Relaxed structures from a DFT study of these cases:
- an S vacancy with added O near the interface of amorphous SiO2 on monolayer MoS2
- an S vacancy near the interface of amorphous SiO2 on monolayer MoS2

They can include metastable forms and reference structures, such as a clean host or a free molecule. Learned potentials proposed many of the starting structures, and made any amorphous part.

A periodic cell (H8Mo16O87S31Si41), relaxed in HSE06+D3(BJ):
183
Lattice="12.6898 0 0 0 10.9897 0 0 0 22.2049" pbc="T T T"
S 2.39 2.795 1.366
S 7.149 0.039 1.534
S 10.322 0.032 1.533
S 0.795 0.056 1.514
S 3.982 0.057 1.508
S 5.563 2.777 1.51
S 8.74 2.778 1.533
S 11.915 2.776 1.506
S 0.823 5.542 1.509
S 3.964 5.535 1.511
S 7.152 5.53 1.531
S 10.329 5.537 1.528
S 5.561 8.287 1.537
S 8.743 8.291 1.541
S 11.908 8.283 1.542
S 2.402 8.286 1.554
Mo 0.874 1.915 3.001
Mo 3.912 1.917 2.997
Mo 2.392 4.545 3.005
Mo 5.549 4.61 3.048
Mo 11.926 4.616 3.042
Mo 7.141 1.868 3.067
Mo 10.337 1.865 3.064
Mo 8.744 4.611 3.065
Mo 0.814 7.361 3.068
Mo 3.973 7.354 3.067
Mo 7.155 7.365 3.065
Mo 10.327 7.365 3.074
Mo 2.392 10.143 3.054
Mo 5.553 10.133 3.067
Mo 8.733 10.112 3.075
Mo 11.917 10.125 3.07
O 2.393 2.792 4.062
S 7.138 0.046 4.61
S 10.323 0.036 4.595
S 0.832 0.107 4.585
S 3.946 0.119 4.574
S 5.502 2.783 4.579
S 8.743 2.78 4.604
S 11.976 2.793 4.56
S 0.839 5.486 4.582
S 3.943 5.481 4.581
S 7.142 5.522 4.593
S 10.339 5.52 4.593
S 2.394 8.299 4.598
S 5.56 8.278 4.587
S 8.734 8.275 4.609
S 11.922 8.283 4.609
H 4.885 8.915 6.706
O 11.147 1.392 7.097
H 11.863 6.713 7.271
O 4.617 9.643 7.273
H 10.782 0.582 7.457
O 10.99 3.972 7.685
H 10.21 8.317 7.72
O 11.065 6.648 7.801
O 9.669 9.12 7.751
O 0.643 2.732 7.924
Si 11.703 2.568 8.042
O 7.179 9.851 8.01
Si 5.634 10.104 8.431
Si 10.848 5.268 8.649
Si 8.399 9.077 8.745
O 5.299 0.659 8.753
O 3.101 2.132 8.891
O 8.003 7.565 9.149
Si 1.545 2.321 9.216
O 9.35 5.328 9.235
Si 4.561 1.839 9.545
O 5.497 3.14 9.473
O 6.641 5.388 9.514
O 11.393 2.222 9.613
O 0.915 0.9 9.755
O 11.997 5.129 9.774
Si 8.05 6.111 9.813
O 5.445 9.237 9.776
O 8.719 9.843 10.127
Si 5.55 4.51 10.314
O 4.082 5.162 10.288
O 1.297 3.444 10.376
O 11.18 10.741 10.423
Si 12.139 1.051 10.453
O 1.657 6.03 10.453
Si 0.581 4.855 10.719
O 3.644 7.657 10.78
Si 4.518 8.952 11.043
O 4.403 1.565 11.132
Si 3.131 6.183 11.08
Si 9.682 10.701 11.056
O 9.111 1.235 11.153
O 3.477 10.16 11.289
O 8.138 6.058 11.43
O 5.872 4.356 11.902
O 12.441 1.443 11.994
O 10.572 5.975 12.015
Si 3.746 0.51 12.153
O 9.17 3.657 12.215
O 0.183 4.979 12.3
O 5.5 8.792 12.324
Si 8.621 2.144 12.4
Si 9.165 5.278 12.388
O 7.002 2.151 12.453
O 0.76 10.054 12.531
O 9.71 10.082 12.557
O 2.36 1.129 12.688
O 3.101 5.923 12.687
O 12.535 7.598 12.771
Si 0.835 0.648 12.892
Si 11.896 6.124 12.921
Si 6.076 3.304 13.101
O 4.764 0.081 13.341
Si 0.702 8.755 13.484
Si 5.79 9.829 13.537
O 7.302 10.357 13.55
O 9.09 1.33 13.739
O 2.208 8.19 13.725
O 4.684 2.784 13.753
Si 8.858 10.702 13.801
O 8.891 5.591 13.937
Si 2.772 6.706 14.061
O 0.42 0.866 14.426
O 6.89 3.918 14.369
O 11.423 5.987 14.466
O 1.61 5.981 14.949
O 4.144 6.809 14.923
O 5.539 9.068 14.925
O 0.07 9.272 14.897
Si 9.924 6.041 15.088
O 9.361 10.079 15.183
Si 4.096 2.847 15.265
O 2.844 3.828 15.278
O 9.349 7.475 15.546
Si 0.289 10.729 15.577
O 3.618 1.4 15.783
Si 4.828 7.949 15.835
Si 6.794 3.678 15.967
Si 1.82 4.799 16.039
O 5.225 3.43 16.277
O 9.945 5.008 16.326
Si 9.25 8.904 16.278
O 7.627 2.355 16.423
O 1.664 10.712 16.413
O 11.792 0.207 16.521
O 0.531 3.916 16.512
O 3.683 8.681 16.71
O 7.399 4.909 16.833
O 5.94 7.385 16.886
Si 2.697 0.822 16.974
O 7.856 9.129 17.097
O 10.513 8.93 17.263
O 2.449 5.423 17.4
Si 8.879 4.904 17.536
O 9.632 1.108 17.593
O 1.902 2.013 17.712
Si 8.394 2.095 17.838
Si 11.183 0.818 17.874
Si 0.635 3.018 17.883
Si 6.677 8.388 17.947
O 3.636 0.045 18.026
Si 3.858 9.435 18.132
O 11.996 2.176 18.229
O 8.995 3.516 18.35
O 9.191 6.127 18.512
O 5.445 9.293 18.541
O 12.663 8.496 18.723
Si 11.152 9.08 18.736
H 6.809 0.806 18.79
O 7.382 1.55 18.972
Si 2.108 5.236 18.988
O 11.266 10.679 19.043
O 1.001 4.038 19.084
O 2.723 8.828 19.101
O 7.418 7.793 19.251
H 3.97 4.143 19.572
O 1.502 6.579 19.61
Si 1.309 8.18 19.6
Si 8.89 7.22 19.662
O 10.106 8.302 19.712
O 3.448 4.904 19.827
O 8.826 6.576 21.13
O 0.961 8.77 21.055
H 8.038 6.107 21.411
H 1.622 8.678 21.748

A periodic cell (H8Mo16O87S31Si41, charge +1, net moment 1 μB), relaxed in HSE06+D3(BJ):
183
Lattice="12.6898 0 0 0 10.9897 0 0 0 22.2049" pbc="T T T"
S 2.507 2.776 1.396
S 12.03 2.756 1.539
S 0.938 5.522 1.541
S 0.915 0.036 1.552
S 4.097 0.038 1.552
S 7.258 0.02 1.573
S 10.434 0.011 1.564
S 5.674 2.76 1.552
S 8.849 2.76 1.569
S 4.081 5.519 1.551
S 7.26 5.51 1.567
S 10.435 5.518 1.554
S 2.52 8.267 1.588
S 5.672 8.27 1.573
S 8.851 8.27 1.569
S 12.023 8.26 1.574
Mo 0.989 1.898 3.035
Mo 4.023 1.9 3.037
Mo 2.505 4.526 3.036
Mo 10.448 1.847 3.092
Mo 7.254 1.852 3.102
Mo 5.662 4.592 3.087
Mo 8.855 4.595 3.095
Mo 12.036 4.597 3.069
Mo 0.926 7.339 3.097
Mo 4.09 7.338 3.104
Mo 7.264 7.347 3.094
Mo 10.436 7.344 3.098
Mo 2.506 10.121 3.093
Mo 5.665 10.111 3.106
Mo 8.845 10.092 3.103
Mo 12.031 10.102 3.096
O 2.505 2.774 4.081
S 7.256 0.026 4.64
S 10.438 0.015 4.615
S 0.941 0.085 4.611
S 4.062 0.096 4.609
S 5.617 2.765 4.612
S 8.858 2.764 4.63
S 12.084 2.774 4.581
S 0.95 5.465 4.605
S 4.056 5.464 4.613
S 7.257 5.507 4.625
S 10.45 5.504 4.618
S 2.506 8.274 4.629
S 5.679 8.261 4.627
S 8.846 8.254 4.631
S 12.032 8.26 4.63
O 11.091 1.451 7.081
H 4.481 8.614 7.192
O 4.519 9.563 7.307
H 10.716 0.66 7.472
O 10.955 4.025 7.673
H 12.001 6.94 7.745
H 10.134 8.295 7.705
O 9.574 9.087 7.684
O 0.599 2.769 7.906
O 11.078 6.705 7.852
Si 11.661 2.619 8.042
O 7.103 9.841 7.964
Si 5.569 10.1 8.422
O 5.228 0.67 8.636
Si 10.815 5.305 8.665
Si 8.327 9.077 8.713
O 3.054 2.151 8.85
O 7.927 7.574 9.145
Si 1.502 2.341 9.198
O 9.3 5.355 9.199
O 5.465 3.123 9.442
Si 4.514 1.831 9.492
O 6.596 5.382 9.496
O 11.348 2.253 9.601
O 0.863 0.919 9.717
O 11.968 5.144 9.777
Si 7.997 6.117 9.807
O 5.429 9.29 9.8
O 8.676 9.87 10.067
Si 5.51 4.491 10.294
O 4.033 5.126 10.262
Si 12.093 1.069 10.432
O 1.262 3.456 10.365
O 1.628 6.041 10.437
O 11.131 10.762 10.381
Si 0.554 4.867 10.723
O 3.662 7.629 10.704
Si 4.486 8.94 11.047
Si 9.633 10.713 11.02
O 9.063 1.245 11.125
O 4.366 1.507 11.065
Si 3.111 6.176 11.053
O 3.412 10.117 11.295
O 8.101 6.055 11.418
O 5.834 4.345 11.877
O 12.401 1.452 11.972
O 10.537 5.965 12.008
Si 3.7 0.489 12.121
O 9.127 3.656 12.204
O 0.157 4.99 12.299
O 5.452 8.771 12.335
O 6.961 2.147 12.445
Si 8.58 2.143 12.386
Si 9.127 5.275 12.384
O 0.707 10.06 12.506
O 9.657 10.076 12.512
O 2.321 1.131 12.644
O 3.086 5.944 12.66
O 12.486 7.605 12.759
Si 0.796 0.654 12.869
Si 11.856 6.128 12.919
Si 6.038 3.304 13.088
O 4.729 0.084 13.305
Si 0.659 8.763 13.464
Si 5.747 9.831 13.531
O 7.263 10.346 13.537
O 9.057 1.318 13.714
O 4.643 2.784 13.73
O 2.168 8.201 13.691
Si 8.822 10.691 13.773
O 8.854 5.592 13.931
Si 2.739 6.722 14.035
O 0.395 0.875 14.405
O 6.846 3.93 14.352
O 11.385 5.985 14.462
O 1.572 5.989 14.91
O 4.103 6.827 14.909
O 5.481 9.098 14.93
O 0.036 9.281 14.88
Si 9.886 6.037 15.085
O 9.34 10.065 15.149
Si 4.053 2.853 15.242
O 2.796 3.83 15.244
O 9.313 7.469 15.55
Si 0.256 10.738 15.558
O 3.582 1.406 15.764
Si 4.782 7.962 15.829
Si 6.746 3.692 15.951
Si 1.777 4.808 16.001
O 5.175 3.448 16.256
O 9.904 5.006 16.326
Si 9.223 8.907 16.262
O 7.575 2.366 16.406
O 1.628 10.719 16.399
O 11.757 0.218 16.5
O 0.488 3.93 16.483
O 3.635 8.678 16.716
O 7.354 4.92 16.823
O 5.903 7.402 16.873
Si 2.658 0.834 16.956
O 7.83 9.143 17.081
O 10.487 8.935 17.252
O 2.411 5.438 17.36
Si 8.832 4.904 17.53
O 9.592 1.123 17.56
O 1.86 2.027 17.689
Si 11.142 0.837 17.846
Si 8.345 2.096 17.815
Si 0.594 3.033 17.854
Si 6.644 8.407 17.927
O 3.596 0.06 18.015
Si 3.824 9.451 18.124
O 11.954 2.194 18.206
O 8.934 3.517 18.348
O 9.148 6.119 18.521
O 5.415 9.315 18.526
H 6.738 0.814 18.726
Si 11.113 9.103 18.726
O 12.626 8.522 18.763
O 7.34 1.526 18.945
Si 2.074 5.249 18.945
O 11.22 10.703 19.025
O 0.962 4.057 19.055
O 2.697 8.852 19.116
O 7.383 7.809 19.235
H 4.01 4.248 19.402
O 1.473 6.587 19.587
Si 8.854 7.239 19.643
Si 1.288 8.188 19.599
O 10.065 8.324 19.706
O 3.423 4.906 19.774
O 8.783 6.613 21.131
O 0.986 8.74 21.092
H 8.059 6.013 21.314
H 1.739 8.749 21.686
